DFT results

Compound, Space group, Theory, Formation energy [eV/atom], measured
rhombohedral Cl6 Cu1 Pa1, "R-3, rhombohedral", DFT-PBEsol, -1.5, -
orthorhombic Ag2 Se4 Sn1 Sr1, "I222, orthorhombic", r²SCAN+rVV10, -0.8, -
Sc6Ir7Al16, Fm-3m, DFT-r2SCAN, -0.9, -
rhombohedral H3 Li4 O2 Sc1, "R-3m, rhombohedral", r²SCAN+rVV10, -1.6, -
orthorhombic Nb1 W1, "Imma, orthorhombic", DFT-r2SCAN, 0.0, -
orthorhombic Bi1 Cl3, "Immm, orthorhombic", r²SCAN+rVV10, -1.2, "Bi1 Cl3 (phase not stated): formation enthalpy = -379 kJ/mol, or -0.982 eV/atom (298 K)"
hexagonal Ca1 Rh4 Si6, "P-6m2, hexagonal", DFT-r2SCAN, -0.7, -
monoclinic Cl2 Hg3 P2, "C2/m, monoclinic", r²SCAN+rVV10, -0.4, -
cubic P16 Th12 Y3, "Im-3m, cubic", DFT-r2SCAN, -1.7, -
rhombohedral Li3 Na1 O1, "R3m, rhombohedral", DFT-r2SCAN, -1.0, -
triclinic Ba2 N3, "P-1, triclinic", r²SCAN+rVV10, -0.7, -
Ge2SeCl2, P-3m1, r²SCAN+D4, -0.6, -
cubic Ag1 Cs2 F6 Rh1, "Fm-3m, cubic", r²SCAN+rVV10, -2.3, -
tetragonal Cl1 I1 Tl1, "P4/nmm, tetragonal", r²SCAN+rVV10, -0.8, -
hexagonal Ba1 Pt2 Sr1, "P-6m2, hexagonal", r²SCAN+rVV10, -0.8, -
hexagonal Be1 Si1 Zr1, "P6_3/mmc, hexagonal", DFT-r2SCAN, -0.8, -